- monoclinic Sn$_{7}$Cu$_{4}$Ni$_{2}$Sb in Pm, No. 6: DFT-r2SCAN (remark: doubtful: it includes the strain energy of another functional's geometry) heat of formation 0.00 eV/atom
- orthorhombic PtPdMg$_{4}$H$_{8}$ in Cmmm, No. 65: DFT-HSE06 (remark: doubtful: it includes the strain energy of another functional's geometry) heat of formation -0.29 eV/atom
- tetragonal Ni$_{2}$HfCa in P4/mmm, No. 123: OFR2 (remark: doubtful: it includes the strain energy of another functional's geometry) heat of formation -0.29 eV/atom
- monoclinic ordered In$_{0.1}$Ga$_{0.3}$Al$_{0.6}$As$_{0.6}$Sb$_{0.4}$ in C2, No. 5: PET-OMat-S+D3(BJ) (machine-learned potential) heat of formation -0.19 eV/atom
- monoclinic ordered Rb$_{0.4}$Na$_{0.6}$Br in C2/m, No. 12: r2SCAN+D3(BJ)-ATM heat of formation -2.01 eV/atom
- rhombohedral NiPtSr$_{2}$O$_{6}$ in R-3, No. 148: DFT-HSE06 (remark: doubtful: it includes the strain energy of another functional's geometry) heat of formation -1.47 eV/atom
- HfTi2Se6 in P-31m, sheet, 1 layer: r2SCAN+rVV10 heat of formation -1.30 eV/atom
- tetragonal Al$_{2}$GaP$_{2}$As in I-4m2, No. 119: DFT-HSE06 (remark: doubtful: it includes the strain energy of another functional's geometry) heat of formation -0.62 eV/atom